P at the Σ3 (110) twist grain boundary in bcc Mo, substituting on the most compressed Mo site, one solute atom per 0.84 nm² by r2SCAN (remark: this method missed its lab check) -> segregation energy from a substitutional site in bulk Mo (negative if bound) 0.03 eV